Computed values

1. step in which adsorbed Al(CH3)2Cl2 and adsorbed Rh(CO)2 react to give adsorbed Rh(CH3)(CO)2 and adsorbed Al(CH3)Cl2 on Al/Rh-terminated RhAl(110): harmonic transition-state theory on RPBE//rev-vdW-DF2 (remark: the saddle is only one stage's, and another may be higher; DFT didn't follow the whole path; the saddle is mainly another motion than the bond's breaking) 200 °C forward rate constant per site at unit coverages, log10(k/s⁻¹) 0.8, 300 °C forward rate constant per site at unit coverages, log10(k/s⁻¹) 2.5, 400 °C forward rate constant per site at unit coverages, log10(k/s⁻¹) 3.8, log10 of the site-normalized backward rate constant in s⁻¹ at unit coverages, 300 °C 3.2